Computed values

Crystal & Case & Method & Remark & Result \\
\hline
low-density non-crystalline InGaZnO4 (mass density 5.24 g/cm³) & O atom (bonded to 2 In and 1 Zn; 2.08 Å from the defect) at an O vacancy holding one H (charge -1; as H on metal; the missing O was bonded to 1 In and 2 Zn; nearest metals In at 1.7 Å, Zn at 1.8 Å, Zn at 1.9 Å, Zn at 2.5 Å and Zn at 3.2 Å) & HSE06 on r2SCAN geometries & such values missed their lab check; a learned potential made the glass; metals trap two of the electrons, and in HSE06 such forms are almost never as stable as charge +1 & nuclear quadrupole coupling constant C_Q of ¹⁷O 3.04 MHz \\
OH-terminated α-cristobalite SiO2(101) bearing 4.9 single Si–OH groups per square nanometer & C atom (in C9H17HfN2O3; bonded to H, O and 2 C; one of 2 alike) of the adsorbed product of the step O-Hf(C5H5)(NMe2)2* + O3 → O-Hf(NMe2)2(C5H5O3)* (earlier: HfCp(NMe2)3 binds at O-H and loses NMe2 as HNMe2), surface coverage 0.61 nm⁻² & r2SCAN ΔSCF on r2SCAN+rVV10 geometries & its lab check passed, but had no case like this; the product may have lower forms & C 1s core ionization energy (relative to the vacuum level of the surface with no adsorbate, calibrated using one experimental peak) 291.56 eV \\